{"compound": "hexagonal MoTeSe2", "space_group": "P-6m2, hexagonal", "method": "r2SCAN+rVV10", "transport spin polarization (negative if minority spins dominate) [%]": 0.0, "√⟨v_F²⟩ [10⁵ m/s]": 6.87, "ħω_p (minimum over directions) [eV]": 0.79, "resistivity–mean free path product [10⁻¹⁶ Ω m²]": 18.1, "ρλ along the best axis [10⁻¹⁶ Ω m²]": 12.5, "ρ × λ (worst-case axis) [10⁻¹⁶ Ω m²]": 173.5}
{"compound": "proustite (Ag3AsS3)", "method": "r2SCAN+rVV10", "net magnetic moment μ [μB/atom]": 0.0}